Computed values

According to HSE06, Na substituting for Sr in SrFeB in P4/nmm (1 in 8) has an electronic DOS in a window of about ±0.4 eV centered on the Fermi energy of 0.362 states/eV per atom, a spin polarization near the Fermi level of -2.09 %, a total spin moment ms of the cell of 11.42 Bohr magnetons and a largest atomic spin magnetic moment of 1.633 Bohr magnetons. At the r2SCAN+SOC level, a neutral La self-interstitial (La_i) in LaAuSi in P6_3/mmc (24 atoms per supercell) shows an electronic DOS in a window of about ±0.4 eV centered on the Fermi energy of 0.446 states/eV per atom. At the LDA level, Ti5NbNi6Ag3 in Cm (near pair) shows an electronic DOS in a window of about ±0.4 eV centered on the Fermi energy of 0.897 states/eV per atom. According to HISS, a neutral Zn-on-Pt antisite in ScPt2Zn3 in P6/mmm (36-atom cell) has an electronic DOS in a window of about ±0.4 eV centered on the Fermi energy of 0.380 states/eV per atom. At the mBEEF level, a Mg dopant on a Nb site (MgNb) in A15 niobium-germanium (Mg doping level: 16.7%) shows an electronic DOS in a window of about ±0.4 eV centered on the Fermi energy of 0.685 states/eV per atom. According to r2SCAN, a Co dopant on a Si site (CoSi) in Hf3Si2 in P4/mbm (1 out of 12) has an electronic DOS in a window of about ±0.4 eV centered on the Fermi energy of 0.671 states/eV per atom. At the HSE06 level, Ga13C2 in R-3m shows an electronic DOS in a window of about ±0.4 eV centered on the Fermi energy of 0.259 states/eV per atom. At the HSE06 level, MnCo2Al3 in P4/mmm shows an electronic DOS in a window of about ±0.4 eV centered on the Fermi energy of 0.224 states/eV per atom, a spin polarization near the Fermi level of -16.00 % and a largest atomic spin magnetic moment of 3.222 Bohr magnetons. At the r2SCAN level, neutral Ga on the Mg site (GaMg) in Mg3Y3PdGa2 in P31m (27 atoms per supercell) shows an electronic DOS in a window of about ±0.4 eV centered on the Fermi energy of 0.575 states/eV per atom. At the r2SCAN level, neutral As on the P site (AsP) in ordered ScP0.5As0.5 in P4/mmm (32 atoms per supercell) shows an electronic DOS in a window of about ±0.4 eV centered on the Fermi energy of 0.108 states/eV per atom. According to HSE06, Pd4Cu in I4/mmm has an electronic DOS in a window of about ±0.4 eV centered on the Fermi energy of 0.863 states/eV per atom. According to r2SCAN+D3(BJ), TiAg4 in Immm has an electronic DOS in a window of about ±0.4 eV centered on the Fermi energy of 0.524 states/eV per atom. According to HSE06, a neutral N interstitial (N_i) in PdAu3Al in C2/m (30 atoms per supercell) has an electronic DOS in a window of about ±0.4 eV centered on the Fermi energy of 0.238 states/eV per atom. At the rVV10 level, a neutral S-on-Pt antisite (site 4 of 5) in Pt5S4Se5Te in P3m1 (45-atom cell) shows an electronic DOS in a window of about ±0.4 eV centered on the Fermi energy of 0.316 states/eV per atom. At the PBEsol level, a neutral vacant Hf site (VHf) in ordered Hf0.5Ti0.5N in P6_3/mmc (32 atoms per supercell) shows an electronic DOS in a window of about ±0.4 eV centered on the Fermi energy of 0.323 states/eV per atom. According to vdW-DF-cx, W3Mo3Al2 in R32 has an electronic DOS in a window of about ±0.4 eV centered on the Fermi energy of 0.408 states/eV per atom. According to PBEsol, a Bi dopant on a Pd site (BiPd) in TaPd in P4/nmm (1 out of 16) has an electronic DOS in a window of about ±0.4 eV centered on the Fermi energy of 0.680 states/eV per atom. According to OFR2, Zr2Si2TeSe in P4mm (remark: doubtful) has an electronic DOS in a window of about ±0.4 eV centered on the Fermi energy of 0.174 states/eV per atom. At the LDA level, SrMg11Ni in P-1 shows an electronic DOS in a window of about ±0.4 eV centered on the Fermi energy of 0.520 states/eV per atom. At the PBEsol level, a Rh dopant on a Ti site (RhTi) in gamma-titanium aluminide in P4/mmm (Rh doping level: 12.5%) shows an electronic DOS in a window of about ±0.4 eV centered on the Fermi energy of 0.905 states/eV per atom. At the WC level, La2Y3Bi4Sb in Imm2 shows an electronic DOS in a window of about ±0.4 eV centered on the Fermi energy of 0.193 states/eV per atom. At the rev-vdW-DF2 level, La substituting for Hf (next to 3 S and 3 Se) in Hf4S4SeTe3 in P3m1 (1 in 12) shows an electronic DOS in a window of about ±0.4 eV centered on the Fermi energy of 0.259 states/eV per atom. At the r2SCAN level, a Ni dopant on an Al site (NiAl) in AuAl in I4/mcm (1 out of 16) shows an electronic DOS in a window of about ±0.4 eV centered on the Fermi energy of 0.302 states/eV per atom. According to PBEsol, D024 ZrPd3 has an electronic DOS in a window of about ±0.4 eV centered on the Fermi energy of 0.194 states/eV per atom. At the r2SCAN level, Ca substituting for Sr (site 1 of 2) in Sr8AsP5 in I-4 (6.25% Ca) shows an electronic DOS in a window of about ±0.4 eV centered on the Fermi energy of 0.850 states/eV per atom. At the r2SCAN+rVV10 level, Bi6Te3S5 in Cm shows an electronic DOS in a window of about ±0.4 eV centered on the Fermi energy of 0.242 states/eV per atom. According to r2SCAN, FeNiZn2 in P4mm has an electronic DOS in a window of about ±0.4 eV centered on the Fermi energy of 0.451 states/eV per atom, a spin polarization near the Fermi level of -37.05 % and a largest atomic spin magnetic moment of 2.942 Bohr magnetons. At the PBEsol level, a Hf dopant on a Ti site (Hf_Ti) in TiVMo2O6 in R3 (1 out of 4) (remark: doubtful) shows an electronic DOS in a window of about ±0.4 eV centered on the Fermi energy of 0.504 states/eV per atom, a spin polarization near the Fermi level of -7.55 %, a total spin moment ms of the cell of 3.607 Bohr magnetons and a largest atomic spin magnetic moment of 1.054 Bohr magnetons. According to optPBE-vdW, TaVCr2W2Mo2 in P-4m2 has an electronic DOS in a window of about ±0.4 eV centered on the Fermi energy of 0.567 states/eV per atom. According to r2SCAN, Si substituting for Al (site 1 of 4) in Ag5Cu2Al7 in P-6m2 (3.57% Si) has an electronic DOS in a window of about ±0.4 eV centered on the Fermi energy of 0.246 states/eV per atom. At the r2SCAN+rVV10 level, a neutral vacant Ca site (VCa) in CaCuAl in I4/mmm (30 atoms per supercell) shows an electronic DOS in a window of about ±0.4 eV centered on the Fermi energy of 0.394 states/eV per atom. According to HSE06, Sc4ZrTaCo6 in I4/mmm has an electronic DOS in a window of about ±0.4 eV centered on the Fermi energy of 0.339 states/eV per atom, a spin polarization near the Fermi level of 32.51 %, a largest atomic spin magnetic moment of 1.609 Bohr magnetons and a mixing energy relative to Sc2ZrCo3 and Sc2TaCo3 in the P4/mmm structure of 3.682 meV per atom.